DFT results

With r²SCAN, we obtain for Ir-site Fe (Fe_Ir) (5-fold site) in Ir5Ge7 (I4mm) (1 in every 15 substituted) an energy of substitution of 1.38 eV. Calculations on a neutral As vacancy (V_As) (next to 3 Al and 1 In) in InGaAlAs3 (P3m1) (24-atom simulation cell) with M06-2X (remark: doubtful) yield a calculated largest E_g near the Fermi energy of 0.513 eV, a calculated ε(lowest unoccupied) − ε(highest occupied) of 0.000 eV, a total spin moment per cell of 0.500 μ_B and a maximum atom-resolved spin moment of 0.047 μ_B. With GGA-PBEsol, we obtain for Li2TlAsSe4 (I-42m) an average volume per atom of 24.3 Å³ per atom. Calculations on Co2Pd3Pt5Cu6 (P1) with EAM (force field) yield an average volume per atom of 13.2 Å³ per atom. Calculations on a neutral S vacancy (site 3 of 5) in Cd2Zn6S5Se3 (P3m1) (48-atom cell, from the pure elements) with r2SCAN+SOC (remark: doubtful: it includes the strain energy of another functional's geometry) yield a ΔE_f of 4.33 eV. Calculations on WMo2VTe8 (Pmm2) with rVV10 yield an electronic DOS in a window of about ±0.4 eV centered on the Fermi energy of 0.404 states/eV per atom, an electron spin polarization in an energy window around E_F of -11.86 % and a maximum atom-resolved spin moment of 0.758 μ_B. With r²SCAN, we obtain for ScZr3Sn2 (P-4m2) an electronic DOS in a window of about ±0.4 eV centered on the Fermi energy of 0.808 states/eV per atom. With mBEEF, we obtain for a neutral Se-on-Ge antisite (Se_Ge) in Y4GeSnSe2 (I-4m2) (32-atom simulation cell) an electronic DOS in a window of about ±0.4 eV centered on the Fermi energy of 0.192 states/eV per atom. With r²SCAN, we obtain for a neutral S-on-Se antisite in Ba3SSe2 (P-3m1) (24-atom cell) an average outward breathing displacement of the defect's nearest neighbours of -0.044 Å and a maximum host-atom displacement of 0.044 Å. Calculations on Ta4NbTe4 (I4/m) with HSE12s (remark: doubtful: the cell and its end members may not have kept one structure) yield an enthalpy of mixing ΔH_mix from the I4/m end members Nb5Te4 and Ta5Te4 of 22.05 meV/atom. With r2SCAN+SOC, we obtain for the (110) facet of CdSnBi2 (I-42d) (d_slab = 4.7 Å) a calculated band gap of 0.40 eV. With GGA-PBEsol, we obtain for the (100) surface of Ba2HfSe4 (I4/mmm) (12.8 Å film) an IP of 4.47 eV. With r²SCAN, we obtain for Pd3NiGa4 (R3) an electronic DOS in a window of about ±0.4 eV centered on the Fermi energy of 0.305 states/eV per atom. With optB86b-vdW, we obtain for a neutral Ni vacancy (V_Ni) in Mo7Ni (Im-3m) (32-atom simulation cell) (remark: doubtful: the average over energy may be far from the value at the Fermi level itself, and can even change the other way) an electronic DOS in a window of about ±0.4 eV centered on the Fermi energy of 0.890 states/eV per atom. With r²SCAN, we obtain for a neutral Sn vacancy (V_Sn) (site 1 of 5) in Au6AgSn5 (Pm) (24-atom simulation cell) an average outward breathing displacement of the defect's nearest neighbours of 0.009 Å and a maximum host-atom displacement of 0.205 Å. Calculations on a neutral In-on-Se antisite (site 3 of 4) in InGa3Te2Se2 (P3m1) (48-atom cell, from the pure elements) with SevenNet-l3i5+D3(BJ) (machine-learned potential) yield a ΔE_f of 1.81 eV. With HSEsol, we obtain for the (110) facet of BaScAuTe3 (Cmcm) (d_slab = 12.5 Å) (remark: doubtful: the cells may differ in a second way, such as a distortion that only some of them made, so their differences needn't come from the stated change) an IP of 5.21 eV. With r²SCAN, we obtain for CdHg4SSe4 (Imm2) an average volume per atom of 28.7 Å³ per atom. Calculations on a neutral Pt-on-Mo antisite (Pt_Mo) (site 3 of 5) in WMo5Ir4Pt2 (Pmm2) (48-atom simulation cell) with r²SCAN yield an electronic DOS in a window of about ±0.4 eV centered on the Fermi energy of 0.579 states/eV per atom. Calculations on Ti-site vanadium in TiMnPtAl (F-43m) (1 in every 8 substituted) with r²SCAN yield an energy of substitution of 1.28 eV. With r²SCAN, we obtain for the (110) surface of cubic BaF2 (Fm-3m) (10.9 Å film) a calculated band gap of 6.35 eV. In the lab, bulk BaF2 (fluorite, Fm-3m) shows a band gap of 10.59 eV (low temperature). Calculations on the (001) facet of EuI2 (Pnma) (d_slab = 8.2 Å) with PET-OMat-S+D3(BJ) (machine-learned potential) yield a surface energy per unit area of 0.51 J/m^2. With HSE03, we obtain for P-site S (S_P) (site 1 of 2) in Y5HfP6 (C2/m) (1 in every 18 substituted) (remark: doubtful: the average over energy may be far from the value at the Fermi level itself, and can even change the other way) an electronic DOS in a window of about ±0.4 eV centered on the Fermi energy of 0.178 states/eV per atom. Calculations on HfTiPt2Se8 (C2) with optB88-vdW yield a calculated largest E_g near the Fermi energy of 0.537 eV and a calculated ε(lowest unoccupied) − ε(highest occupied) of 0.537 eV. With HSE06+BSE, we obtain for a two-dimensional crystal of PtTeSe4 (C2/m) (1-layer) a binding energy E_bind of the lowest momentum-direct exciton of 0.433 eV. Calculations on TaNb3C2N2 (P-6m2) with mBEEF yield an electronic DOS in a window of about ±0.2 eV centered on the Fermi energy of 0.400 states/eV per atom. With TM, we obtain for a neutral Co-on-Ta antisite (Co_Ta) in TaCoSi (Pnma) (24-atom simulation cell) an electronic DOS in a window of about ±0.4 eV centered on the Fermi energy of 0.560 states/eV per atom, an electron spin polarization in an energy window around E_F of 1.46 %, a total spin moment per cell of 2.319 μ_B and a maximum atom-resolved spin moment of 1.362 μ_B. With MS0, we obtain for Ti2TaNbCo4Al4 (Cm) (remark: doubtful: it includes the strain energy of another functional's geometry) a ΔE_f of -0.36 eV per atom. Calculations on ScNaNbVO7 (P1) with PET-OMat-S (machine-learned potential) yield a transverse acoustic velocity v_T in polycrystalline form of 3.049 km/s and a θ_D from elastic constants of 416.7 K. With DFT-LDA, we obtain for N-site Se (Se_N) in ZnGaNO (Pca2_1) (1 in every 8 substituted) (remark: doubtful: it includes the strain energy of another functional's geometry) an energy of substitution of 2.60 eV. Calculations on the (100) facet of HfPtPd2 (I4/mmm) (d_slab = 9.9 Å) with r²SCAN yield a surface energy per unit area of 2.10 J/m^2. Calculations on a neutral Mn-on-Pd antisite (10-fold site) in MnPd5Bi (P4/mmm) (28-atom cell, from the pure elements) with GGA-PBEsol yield a ΔE_f of 0.85 eV.